{"formula": "Al diffusion along the Σ13 (510)[001] symmetric tilt grain boundary in fcc Cu", "xc": "DFT (PBEsol)", "remark": "the same calculation in r2SCAN missed its lab check", "segregation energy relative to the most stable site in bulk Cu (negative = favourable) [eV]": -0.25}